Computed values

Task: estimate the DFT-r2SCAN result for MoCs2Br6 [Fm-3m, No. 225].
Answer: average DOS within approximately ±0.4 eV of the Fermi level 0.430 states/eV per atom, spin polarization ratio near the Fermi energy 99.87 % and maximum atom-resolved spin moment 1.706 μB

Q: What does r2SCAN+SOC give for Ga_B in W3B2 [P4/mbm, No. 127] (site fraction 1/12)?
A: The average DOS within approximately ±0.4 eV of the Fermi level is 0.431 states/eV per atom.

Task: estimate the DFT-PBEsol result for V_Sn⁰ (4-fold site) in Sn2In3Au4Sb [P3m1, No. 156] (supercell size: 30 atoms).
Answer: average DOS within approximately ±0.4 eV of the Fermi level 0.384 states/eV per atom

Task: estimate the MS2 result for Mg3AlB8 [P6/mmm].
Answer: average DOS within approximately ±0.4 eV of the Fermi level 0.168 states/eV per atom

Task: estimate the DFT-PBEsol result for Cd_In (14-fold site) in In3Sc2Sr [P4/mmm, No. 123] (site fraction 1/12).
Answer: average DOS within approximately ±0.4 eV of the Fermi level 0.704 states/eV per atom

Q: What does r2SCAN-L give for Mg_In (site 1 of 4) in In9Y2Ca [P4/mmm, No. 123] (site fraction 1/18)?
A: The average DOS within approximately ±0.4 eV of the Fermi level is 0.434 states/eV per atom.

Q: What does DFT-PBEsol give for Mn_V in Ni3VSe4 [P-43m, No. 215] (site fraction 1/4)?
A: The average DOS within approximately ±0.4 eV of the Fermi level is 0.810 states/eV per atom, the spin polarization ratio near the Fermi energy is -6.57 %, the net spin magnetic moment per cell is 3.868 μB and the maximum atom-resolved spin moment is 0.845 μB.

Task: estimate the DFT-HSE06 result for Ga_Au (12-fold site) in Au6CaGe2 [P4/mmm, No. 123] (site fraction 1/24).
Answer: average DOS within approximately ±0.4 eV of the Fermi level 0.263 states/eV per atom

Q: What does DFT-r2SCAN give for A15 Nb3Pt [Pm-3n] (remark: doubtful: differences from other cells or methods may come from unequal k-meshes, smearings or other settings)?
A: The average DOS within approximately ±0.4 eV of the Fermi level is 1.070 states/eV per atom.

Q: What does r2SCAN+D3(BJ) give for N substituting for C (next to 5 Nb and 1 Ti) in TiNb2WC2 [Pm] (1 in 8)?
A: The average DOS within approximately ±0.4 eV of the Fermi level is 0.417 states/eV per atom.

Q: What does DFT-PBEsol give for Mo_Fe (site 1 of 2) in CaTi2O4-type iron(II,III) oxide (site fraction 1/18) (remark: not the ground state; doubtful: the cells may be in different spin or electronic states, so their differences needn't come from the stated change)?
A: The average DOS within approximately ±0.4 eV of the Fermi level is 0.739 states/eV per atom, the spin polarization ratio near the Fermi energy is -62.67 %, the net spin magnetic moment per cell is 59 μB and the maximum atom-resolved spin moment is 3.627 μB.

Task: estimate the DFT-r2SCAN result for a neutral La-on-Y antisite in LaYAsSb [R3m] (28-atom cell).
Answer: average DOS within approximately ±0.4 eV of the Fermi level 0.119 states/eV per atom

Task: estimate the DFT-PBEsol result for V_Nb⁰ (next to 12 Co, 1 Nb and 3 Ta) in Co8WNb2Ta [P3m1, No. 156] (supercell size: 36 atoms).
Answer: average DOS within approximately ±0.4 eV of the Fermi level 1.421 states/eV per atom, spin polarization ratio near the Fermi energy -7.04 %, net spin magnetic moment per cell 10.45 μB and maximum atom-resolved spin moment 0.679 μB

Task: estimate the DFT (LDA) result for Cr4WSc [F-43m, No. 216].
Answer: average DOS within approximately ±0.4 eV of the Fermi level 0.795 states/eV per atom

Q: What does r2SCAN+rVV10 give for Ta_Hf in 1T-hafnium ditelluride [P-3m1, No. 164] (site fraction 1/9)?
A: The average DOS within approximately ±0.4 eV of the Fermi level is 0.283 states/eV per atom.

Q: What does DFT-PBEsol give for V_Ta⁰ (6-fold site) in Ta3HfC2 [P6_3/mmc, No. 194] (supercell size: 48 atoms)?
A: The average DOS within approximately ±0.4 eV of the Fermi level is 0.626 states/eV per atom.

Task: estimate the DFT-PBEsol result for a neutral vanadium interstitial in Sn2VTiS8 [C2/m, No. 12] (supercell size: 24 atoms).
Answer: average DOS within approximately ±0.4 eV of the Fermi level 0.475 states/eV per atom, spin polarization ratio near the Fermi energy 52.85 %, net spin magnetic moment per cell 6.198 μB and maximum atom-resolved spin moment 2.077 μB

Task: estimate the BEEF-vdW result for PdNiCo2Rh4Sc8 [P2/m, No. 10].
Answer: average DOS within approximately ±0.4 eV of the Fermi level 0.605 states/eV per atom

Task: estimate the r2SCAN+rVV10 result for N_i⁰ in HgSb2 [P-3m1, No. 164] (supercell size: 27 atoms).
Answer: average DOS within approximately ±0.4 eV of the Fermi level 0.285 states/eV per atom

Q: What does rMS-RPBEl give for Zn2AuLaGe [I4mm, No. 107]?
A: The average DOS within approximately ±0.4 eV of the Fermi level is 0.376 states/eV per atom.

Task: estimate the optPBE-vdW result for a neutral Te-on-Pt antisite (site 5 of 5) in PtSeTe [P3m1] (45-atom cell).
Answer: average DOS within approximately ±0.4 eV of the Fermi level 0.363 states/eV per atom

Task: estimate the DFT-r2SCAN result for Fe_Cr⁰ in Ni6FeCr [P4/mmm, No. 123] (supercell size: 32 atoms).
Answer: average DOS within approximately ±0.4 eV of the Fermi level 0.763 states/eV per atom, spin polarization ratio near the Fermi energy 2.26 %, net spin magnetic moment per cell 40.26 μB and maximum atom-resolved spin moment 3.238 μB

Q: What does optB88-vdW give for Ta_Zr⁰ in TaZrS2Te2 [P3m1, No. 156] (supercell size: 24 atoms)?
A: The average DOS within approximately ±0.4 eV of the Fermi level is 0.536 states/eV per atom.

Q: What does DFT-PBEsol give for LaCo4B [P6/mmm]?
A: The average DOS within approximately ±0.4 eV of the Fermi level is 1.147 states/eV per atom, the spin polarization ratio near the Fermi energy is -53.85 % and the maximum atom-resolved spin moment is 1.599 μB.

Q: What does AM05 give for a neutral Ta-on-Mn antisite in Ta3Mn [Pm-3n] (32-atom cell)?
A: The average DOS within approximately ±0.4 eV of the Fermi level is 1.062 states/eV per atom.

Q: What does DFT-HSE06 give for CoLa4Sb2 [Cmmm, No. 65]?
A: The average DOS within approximately ±0.4 eV of the Fermi level is 0.530 states/eV per atom, the Voigt–Reuss–Hill shear modulus is 14.49 GPa, the polycrystalline Young's modulus (Hill) is 39.51 GPa, the max. Γ phonon freq. (computed cell) is 142.7 cm-1, the VRH Poisson's ratio is 0.363 and the speed of sound (longitudinal, polycrystalline) is 3.130 km s⁻¹.

Task: estimate the DFT-HSE06 result for InPd [C2/m, No. 12].
Answer: average DOS within approximately ±0.4 eV of the Fermi level 0.307 states/eV per atom

Q: What does MS-B86bl give for Sc_Ir⁰ in Al3IrSc4 [Pmmm, No. 47] (supercell size: 32 atoms)?
A: The average DOS within approximately ±0.4 eV of the Fermi level is 0.566 states/eV per atom.

Task: estimate the DFT-r2SCAN result for V_Ni⁰ (14-fold site) in Al5Ni2CoRu2 [P4mm, No. 99] (supercell size: 40 atoms).
Answer: average DOS within approximately ±0.4 eV of the Fermi level 0.418 states/eV per atom

Q: What does vdW-DF3-opt2 give for C_O in tistarite (titanium(III) oxide) (site fraction 1/24) (remark: doubtful: the average over energy may be far from the value at the Fermi level itself, and can even change the other way)?
A: The average DOS within approximately ±0.4 eV of the Fermi level is 0.453 states/eV per atom.

Task: estimate the DFT (LDA) result for Sc8Ge3BiTe4 [R-3m, No. 166].
Answer: average DOS within approximately ±0.4 eV of the Fermi level 0.291 states/eV per atom

Q: What does DFT-HSE06 give for HfBC [P-6m2, No. 187]?
A: The average DOS within approximately ±0.4 eV of the Fermi level is 0.272 states/eV per atom.